[rev-vdW-DF2] surface-bound MoO(NH2)Cl on (001)-oriented, Mo/N-terminated beta-phase Mo2N: N–H bond length in the adsorbate = 1.02 Å, Mo–O bond length in the adsorbate = 1.82 Å